Simulation summary

r²SCAN run on Sr2Y2CP2 (Pnma) finished: density ρ = 3.95 g/cm³, ΔE vs. competing phases = 139 meV/atom, cohesive energy = 4.74 eV/atom
r²SCAN+U run on Ba2MnF7 (I4cm) finished: volume per atom = 15.6 A^3/atom
r²SCAN run on MnNi4Be2Ga (P4/mmm) finished: maximum on-site magnetic moment = 3.59 Bohr magnetons, ferromagnetic stabilization energy relative to the lowest competing magnetic order = -247 meV per magnetic atom
r²SCAN run on Ni3Mo8N12 (C2/m) finished: computed VBM–CBM gap = 0.00 eV
r²SCAN run on V2Fe4ZnSi (P4/mmm) finished: net magnetic moment μ = 0.00 Bohr magnetons per atom
r²SCAN+rVV10 run on WSbO5 (C2/c) finished: density ρ = 7.24 g/cm³, ΔE vs. competing phases = 52 meV/atom, cohesive energy = 5.59 eV/atom
r²SCAN run on kaliochalcite (KCu2H3S2O10) finished: formation energy per atom = -1.35 eV/atom
r²SCAN+rVV10 run on La2PNSe4 (Cmme) (remark: the magnetic order is undecided) finished: maximum on-site magnetic moment = 0.06 Bohr magnetons, μ0M = 0.02 T, abs((N_↑ − N_↓)/(N_↑ + N_↓)) at EF = 8 %, ferromagnetic stabilization energy relative to the lowest competing magnetic order = 1 meV per magnetic atom
r²SCAN+rVV10 run on Ba4As2Te (P-4) finished: computed VBM–CBM gap = 1.33 eV
r²SCAN+rVV10 run on Sn2MoO7 (Ibam) finished: computed smallest valence-to-conduction band separation at the same k-point = 2.15 eV
r²SCAN run on PtGeO3 (P-1) finished: density ρ = 9.99 g/cm³, ΔE vs. competing phases = 64 meV/atom, cohesive energy = 4.84 eV/atom, density of states at the Fermi level = 0.16 per eV per atom
HSE06 run on LaAuO3 (Pnma) finished: computed smallest valence-to-conduction band separation at the same k-point = 2.79 eV, density ρ = 8.56 g/cm³, ΔE vs. competing phases = 103 meV/atom
r²SCAN+rVV10 run on In2Ge2Te (I4_1/amd), (105) facet finished: surface energy σ = 0.67 J m⁻²
G0W0@r²SCAN run on ordered Ga0.75Al0.25N (I-42m) finished: computed minimum direct gap minus fundamental gap from G0W0, excluding exciton binding = 0.00 eV
r²SCAN+U run on Co3ZrO5 (Pc) finished: maximum on-site magnetic moment = 2.47 Bohr magnetons, μ0M = 0.00 T, ferromagnetic stabilization energy relative to the lowest competing magnetic order = -57 meV per magnetic atom
HSE06 run on FeF3 (iron(III) fluoride) (P6_322) finished: mean AM spin splitting at the HSE06 level = 0.057 eV
r²SCAN run on Li9Ca2AlNF13 (I4/mmm) finished: volume per atom = 9.3 A^3/atom
PBEsol run on Ti3NiCu2 (P-3m1) finished: density ρ = 6.67 g/cm³, density of states at the Fermi level = 1.53 per eV per atom
r²SCAN run on Rb3Ag4F12 (Im-3m), (110) surface finished: surface energy σ = 0.42 J m⁻²
r²SCAN run on Fe3Rh4 (C2/m) finished: density ρ = 10.17 g/cm³, ΔE vs. competing phases = 104 meV/atom, cohesive energy = 5.21 eV/atom, density of states at the Fermi level = 0.55 per eV per atom
r²SCAN run on ThHf2Fe9 (R3m), (01-15) surface finished: surface energy σ = 2.07 J m⁻²
r²SCAN run on MnN2 (Pa-3) finished: formation energy per atom = -0.19 eV/atom
r²SCAN run on BaMnO2 (I-42d) finished: volume per atom = 16.5 A^3/atom
r²SCAN run on CrFe4SiB2 (I4/mcm) finished: net magnetic moment μ = 1.19 Bohr magnetons per atom